Computed values

crystal	case	method	remark	result
silicon dangling bond back-bonded to three nitrogen atoms near the interface of Si3N4 on polar GaN faces	5.1 Å into the amorphous Si3N4 from interface 2, the N face, (000-1), of GaN against Si3N4, total charge 0, reaction: Si• + HF → Si-F + H	HISS	one path at one site in one model; a higher saddle may be missing; more than one step, with one saddle converged; not checked against measurements	TS energy referenced to the separated reactants, neutral dangling bond and gas-phase HF 0.23 eV
gaseous SbFCl	name: chlorofluoroantimony	ωB97X-D3(BJ)	-	ZPE 0.074 eV
zircon-type hafnium silicate	Ru_i defect, each chemical potential set to the energy per atom of the pure element	hybrid DFT (HSE06)	a lower state may be missing; a hybrid suits this metal reservoir poorly; not checked against measurements	ΔE_f(q = 0) with the Fermi energy at the VBM 6.40 eV; ΔE_f(q = -2) with the Fermi energy at the VBM 16.86 eV; ΔE_f(q = -4) with the Fermi energy at the VBM 30.28 eV
Ti2 cluster on Ta(110)	most stable structure located, not reacted with the substrate	DFT-PBEsol	the same calculation in r2SCAN+rVV10 missed its lab check	binding energy per atom relative to isolated adatoms (positive = bound) 0.20 eV; energy required to detach a single atom from the cluster onto the bare surface as an isolated adatom 0.40 eV; E_form per atom (vs. bulk metal) 0.29 eV; E_b/n relative to isolated gas-phase atoms (positive = bound) 5.53 eV
unfunctionalized GaN(10-10)	ordered monolayer of the thiol C18H38S (R-SH → RS* + H*, R = octadecyl, H* on a surface anion), molecular coverage 2.43 nm⁻², 2 per periodic cell	optB88-vdW on rev-vdW-DF2 geometries	not checked against measurements	ΔE_rxn per molecule (vs uncoated surface + gas, negative if favourable) -4.75 eV
the reaction Co(CO)(NO)* → Co(NO)* + CO* on Al/Co-terminated CoAl(110)	-	rev-vdW-DF2	this method puts whole depositions too far uphill	reaction energy at infinite separation of the adsorbed species 0.00 eV
amorphous 3:1:1 indium-gallium-zinc oxide	O atom (bonded to 1 In, 1 Ga and 2 Zn; 3.67 Å from the defect) at an O vacancy holding one H (charge -1; as H on metal; the missing O was bonded to 2 In and 2 Zn; nearest metals Ga at 1.6 Å, In at 1.6 Å, Zn at 2.1 Å, Ga at 3.2 Å and Zn at 3.4 Å)	DFT (r2SCAN)	such values missed their lab check; a learned potential made the glass; it may ionize in a larger cell; metals trap two of the electrons, and in HSE06 such forms are almost never as stable as charge +1	NQCC C_Q for ¹⁷O -2.56 MHz; asymmetry parameter of the nuclear quadrupole interaction 0.34
reaction TiCp(NH)Cl* → Ti(HCl)CpN* on N/Ti-terminated TiN(100)	-	optB88-vdW//rev-vdW-DF2	the same calculation in rev-vdW-DF2 missed its lab check; probably too high; only an estimate, as no saddle converged; the top lies below the separated reactants or products	E_a from the adsorbed reactant 3.02 eV
O vacancy with 2 added F atoms near the amorphous HfO2/amorphous InGa3Zn2O8 interface	0.1 angstroms inside the HfO2 (amorphous) from interface 2	HISS	one site in one model; not checked against measurements	total binding energy with respect to 2 isolated F atoms (positive = stable), with the charge state held at 0 10.20 eV
gaseous Se(CF3)Cl	name: chloro(trifluoromethyl)selenium	ωB97M-V without VV10//ωB97X-D3(BJ)	not checked against measurements	isotropic static electronic polarizability 8.60 Å³
gas-phase dissociation Hf(NMe2)(OMe)⁺ → Hf(NMe2)⁺ + OCH3	-	ωB97M-V//ωB97X-D3(BJ)	not checked against measurements	fragmentation energy at 0 K 4.97 eV
Si solute atom at the [1-10]-axis Σ11 symmetric tilt CSL boundary on the (113) plane of fcc Al	solute replacing Al at 2.5 Å from the GB plane, coverage of 1 atom per 0.93 nm²	DFT (r2SCAN)	this method missed its lab check	solute segregation energy, referenced to a substitutional site in bulk Al (negative values favour segregation) -0.03 eV